First-principles data

Crystal, System, Method, Remark, Result
Si(100)-(2×1) with the dangling bond of each dimer atom saturated by H, "band of the C-H stretch of CH bonded to two C and Hf (5 modes per cell) at the reacting site after the step Si-H* + HfCp(NMe2)3 → Si-Hf(C5H5)(NMe2)2* + HNMe2, 1.2 nm² per periodic cell", DFT (PBEsol), the product may have lower forms, harmonic vibrational frequency (intensity-weighted average) 3138 cm-1
α-cristobalite SiO2(101) with 4.9 single silanols per nm², "band of the O-H stretch of weakly hydrogen-bonded OH bonded to Hf and Si (one mode per cell) at the reacting site after the step Hf-O-H* + ZrCl4 → Hf-O-ZrCl3* + HCl (earlier: HfCl4 binds at O-H and loses Cl as HCl, then H2O replaces the grafted group's Cl with OH, releasing HCl (three times)), 1.6 nm² cell", r2SCAN+rVV10, such values missed their lab check in r2SCAN+rVV10; the product may have lower forms, harmonic wavenumber 3550 cm-1; harmonic frequency of the deuterated isotopologue (D replacing H) 2585 cm-1